DFT results

formula	symmetry	case	functional	remark	result
Rh₂AgZn₃	P4/mmm	-	SevenNet-l3i5 (machine-learned potential)	-	elastic constant C44 47.47 GPa; Poisson's ratio (Hill average) 0.415; longitudinal speed of sound in a polycrystal 4.191 km/s; transverse speed of sound in a polycrystal 1.600 km/s; elastic Debye temperature 220.3 K
CuTaO3	R-3	-	PBEsol	-	lowest optical phonon at the zone centre (negative if imaginary) 62.70 cm⁻¹; mean electronic relative permittivity 8.436; long-wavelength refractive index (mean over directions) 2.904
Zn₄SSe₂Te	R3m	-	PBEsol	without LO-TO splitting	highest zone-center phonon 307 cm⁻¹
Mg2CuPt3Zn6	Imm2	-	HSEsol	-	computed band gap 0.0 eV
Hf4InAl	P-6m2	-	LDA	-	lowest optical phonon at the zone centre (negative if imaginary) 57.11 cm⁻¹
In₆AsP₂Sb₃	C2/m	-	PBEsol	-	formation energy 0.0 eV per atom
BaCdPt₂Al	I4̄m2	keeping the BaCdPt₂In lattice	r2SCAN	-	computed band gap 0.0 eV
RbScTe₂	P6₃/mmc	-	PET-OMAD-S (machine-learned potential)	without LO-TO splitting	highest zone-center phonon 240 cm⁻¹